First-principles data

isotropic Eliashberg theory in PBEsol run on ScRu2In intermetallic (Fm-3m, cubic) finished: superconducting critical temperature T_c from the isotropic Eliashberg equations = 4.4 K
DFT-r2SCAN run on Cs2AsP2 (Fmmm, orthorhombic) finished: cell volume per atom = 38 Å³/atom
DFT-r2SCAN run on lutetium monosilicide (Cmcm, orthorhombic) finished: computed energy gap = 0.0 eV; vs measured: band gap = 0 eV (metallic, no gap)
Boltzmann equation in PET-MAD, on a structure that the potential relaxed and DFT didn't run on gold scandium indium sulfide Au2ScInS4 (C2/m, monoclinic), temperature: 300 finished: off-diagonal share of the lattice thermal conductivity at 300 K in an MLIP-based BTE calculation = 3 %, four-phonon scattering fraction for heat-carrying phonons at 300 K (BTE, MLIP) = 11 %, Λ at κ_cum/κ_L = 0.5 (MLP-based phonon BTE, 300 K) = 54.0 nm